Simulation summary

At the LDA level, MgCuS2 (P4mm) (remark: doubtful: it includes the strain energy of another functional's geometry) shows a formation energy of -0.5 eV per atom.